With HSE06, we obtain for RbCdIrH6 in F-43m, No. 216 an enthalpy of formation of -0.12 eV per atom.
Calculations on ZrNiAl in P6_3/mmc, No. 194 with r²SCAN yield a ρph(300 K) in the ab plane of 40.67 micro-ohm cm, a ρc (phonon-limited, 300 K) of 21.64 micro-ohm cm, an electron-phonon coupling constant λ of 0.506 and an electronic mean free path at T = 300 K of 4.817 nm.
Calculations on Al2PAs in P3m1, No. 156 (under an applied pressure of 2 GPa) with r²SCAN yield a unit-cell parameter a of 3.902 Å, a cell parameter along the c axis of 6.417 Å, a volumetric mass density of 3.137 g/cm³, an average nearest-neighbor distance of 2.377 Å, a minimum first-shell distance around Al of 2.361 Å and a longest Al–X distance (X = first-shell neighbor) of 2.442 Å.
With PET-OMat-S (machine-learned potential), we obtain for NaLiAu2Pb2Te4 in P2, No. 3 (uniaxial strain ∥ [100]: -2%) a strain energy of 0.996 meV atom⁻¹ and an applied uniaxial stress (σ > 0 for tension) of -0.468 GPa.
With HISS, we obtain for ScHf3N4 in Pm-3m, No. 221 a calculated band-gap energy of 0.00 eV.
With rVV10, we obtain for Mo3S3Se2Te in P3m1, No. 156 an elastic stiffness c44 of 13.64 GPa and a Hill-averaged Poisson ratio of 0.251.
Calculations on MgSnBr6 in R-3, No. 148 ((0001) in-plane biaxial strain of -1.5%) with r²SCAN yield a strain energy of 1.769 meV atom⁻¹ and an average in-plane stress (tensile positive) of -0.690 GPa.
Calculations on CrFe4 in I4/mmm, No. 139 with PBEsol yield an elastic stiffness c13 of 180.2 GPa, an elastic stiffness c33 of 311.0 GPa, an elastic stiffness c44 of 138.9 GPa, a largest on-site spin moment of 2.379 μ_B, a Hill-averaged Poisson ratio of 0.300 and a longitudinal wave speed cL in a polycrystal of 6.569 km s⁻¹.
With SCAN, we obtain for RaPtBr6 in R-3m, No. 166 a directionally averaged hole effective mass (harmonic mean) of 1.327 m_0.
With LDA, we obtain for Au2In2Se3S in Pm a calculated minimum vertical band gap of 1.879 eV.
Calculations on ZrSi2C3 in Imm2 (-1.2% biaxial strain in the (100) plane) with r²SCAN yield a cell volume per atom of 11.9 Å³/atom.
With EAM (force field), we obtain for Ta2Co3Cu in R-3m, No. 166 (sheared by +4.5% between the [0001] and [1-100] axes) a frequency of the lowest Γ-point optical mode (negative values denote imaginary frequencies) of 46.64 cm^-1.
Calculations on MnNi2Al3 in P4/mmm, No. 123 with SOGGA yield a DOS within ~0.2 eV of EF of 0.462 states/eV per atom, a spin polarisation near the Fermi level of -17.10 % and a largest on-site spin moment of 2.079 μ_B.
With SevenNet-0 (machine-learned potential), we obtain for TiNi2 in Fd-3m an enthalpy of formation of -0.39 eV per atom.
With PBEsol, we obtain for calcium zinc oxysulfide (CaZnOS) in P6_3mc, No. 186 a frequency of the lowest Γ-point optical mode (negative values denote imaginary frequencies) of 70.98 cm^-1, a mean phonon thermal conductivity κph at a temperature of 300 K of 6.530 W/m-K, a κph(300 K) perpendicular to the c axis of 7.152 W/m-K, a κL along the c axis at 300 K of 5.286 W/m-K and an isotropic average of the lattice thermal conductivity tensor at 300 K in the absence of isotopic disorder of 6.666 W/m-K.
Calculations on MgPd2Ag in C2/m with PBEsol yield a cell volume per atom of 15.5 Å³/atom.
Calculations on Cr2MoRu in R-3m, No. 166 with PBEsol yield an incompressibility of 288 GPa.
With LDA, we obtain for RuPt2Li in P4/mmm, No. 123 (lattice parameters set to RuPt2Au values) a DOS within ~0.2 eV of EF of 0.916 states/eV per atom and an average vF of 3.951 10⁵ m/s.
With HSE12, we obtain for SrCaF4 in P4/mmm, No. 123 a calculated band-gap energy of 9.62 eV.
Calculations on Pt4Pd5Au3 in Cm, No. 8 with r²SCAN yield an enthalpy of formation of -0.04 eV per atom.
Calculations on Rb2NbSeBr4Cl in I4mm, No. 107 with PET-MAD-S 1.6 (machine-learned potential) yield a cell volume per atom of 31.9 Å³/atom.
With r²SCAN, we obtain for Cd3In3Bi3SeS2 in Cm a frequency of the lowest Γ-point optical mode (negative values denote imaginary frequencies) of 28.88 cm^-1.
Calculations on Sc3InY2N6 in P3m1, No. 156 with r²SCAN yield a directionally averaged hole effective mass (harmonic mean) of 0.605 m_0.
Calculations on TlSnGaF6 in P3, No. 143 with r²SCAN yield a frequency of the lowest Γ-point optical mode (negative values denote imaginary frequencies) of -34.67 cm^-1, a one-third of the trace of the high-frequency dielectric tensor of 2.821, a directionally averaged long-wavelength refractive index of 1.680 and an extraordinary minus ordinary refractive index of -0.072.
With r²SCAN+D3(BJ), we obtain for tetraarsenic triselenide (As4Se3) in R-3m, No. 166 (under an applied pressure of 1.5 GPa) a cell volume per atom of 21.9 Å³/atom.
With optB86b-vdW, we obtain for HfTa3Rh4 in Cm, No. 8 ((001) in-plane biaxial strain of +0.8%) a DOS within ~0.2 eV of EF of 0.800 states/eV per atom.
With HSE06, we obtain for RhNi3 in I4/mmm (on the lattice of CoNi3) (remark: doubtful: the run may have ended in a false, metastable or unconverged electronic or spin state) a frequency of the lowest Γ-point optical mode (negative values denote imaginary frequencies) of 109.8 cm^-1.
Calculations on CsYIn2Br6 in R3 with PBEsol yield an incompressibility of 13 GPa.
With r²SCAN, we obtain for InGaAl2N4 in R-3m, No. 166 ((0001) in-plane biaxial strain of +1%) a cell volume per atom of 9.8 Å³/atom.
Calculations on Na2YBiTe4 in P2/m, No. 10 with evGW@r²SCAN yield a calculated band-gap energy of 2.23 eV.
With HSE06, we obtain for Cd2SiGePSbAs2 in P1, No. 1 an enthalpy of formation of -0.13 eV per atom.
Calculations on Ga4Al4TeSe7 in P3m1, No. 156 (uniaxial strain ∥ [11-20]: -1%) with HSE06+D3(BJ) yield a cell volume per atom of 24.2 Å³/atom.